Computed values

Within RPBE, volume diffusion of nitrogen in tungsten (remark: the same calculation in r2SCAN missed its lab check) is found to have a diffusion barrier of interstitial N of 0.68 eV.

Within DFT-r2SCAN, interstitial Cr in TiAlN2 (I41/amd) (an ordered alloy) is found to have a Bader charge on Cr of 0.10 e, a Cr site moment, m(Cr) of 0 μB, a trace of the relaxation volume tensor of 20.6 Å^3, a minimum Cr-N distance of 1.83 Å, a minimum Cr-Al distance of 2.09 Å and a minimum Cr-Ti distance of 2.25 Å.